Simulation summary

When the initial uptake of methoxo(methyl)bis(methylcyclopentadienyl)hafnium after the inhibitor trimethoxy(propyl)silane (100 Pa; a full layer wherever it stays) on clean W(110) vs. a-Si₃N₄, σ(NH₂) = 4.3 nm⁻², σ(NH) = 4.3 nm⁻² (precursor at 10 Pa) is calculated with transition-state theory on rev-vdW-DF2//r2SCAN+rVV10 (no better than guessing on published processes) (remark: this method missed its lab check on sticking probabilities; first steps on ideal surfaces, not a film's selectivity; one patch of a glass that a learned potential made; the slab has a lower form; this approach missed its lab check on selectivity), the log10 of the ratio of the uptake rate on W(110) to that on Si₃N₄ at 150 °C is -8.2.